Computed values

Formula & Symmetry & Case & experiment & Theory & Result \\
\hline
NaBiTi2O6 & P4mm & - & Na0.5Bi0.5TiO3 (alloy, R3c): optical gap = 3.03 eV (ceramic, direct-gap Tauc plot, UV-visible Tauc plot) & BLYP & calculated direct band gap 2.445 eV \\
Y$_4$Rh$_2$Co$_2$BC & I4/mmm & -1% [001] uniaxial strain & - & HSE06 hybrid DFT & magnetization M 0.3 μB per atom \\